According to SevenNet-0 (machine-learned potential), In2Ga3Al3N8 [Cm, monoclinic] (+1.5% axial strain in the [001] direction) has a volume of 12.4 Å³ per atom.

At the DFT-PBE level, CuGaSeTe [Cc, monoclinic] (+1% isotropic strain within the (100) plane) shows a longest distance from Cu to its first shell of neighbours of 2.602 Å and a strain normal to the (100) plane of -0.609 %.

At the DFT-PBEsol level, a 2D sheet of In2Te2S shows a density of states within about 0.2 eV of the Fermi level of 0.374 states/eV per atom.

According to CHGNet 0.3.0 (machine-learned potential), alpha-W has a shear modulus (Hill average) of 53.58 GPa, a Young's modulus (Hill average) of 150.6 GPa, an elastic constant C11 of 321.3 GPa, an elastic constant C12 of 235.7 GPa, an elastic constant C44 of 62.29 GPa and a Poisson's ratio (Hill average) of 0.405. Measurements on it find a shear modulus of 148 GPa (approximate, sample dependent), a Young's modulus of 407 GPa (bcc, 293 K), a C11 of 533 GPa (bcc), a C12 of 198 GPa (cubic, single crystal, 293 K), a C44 of 153 GPa (single crystal) and a Poisson's ratio of 0.28 (bulk).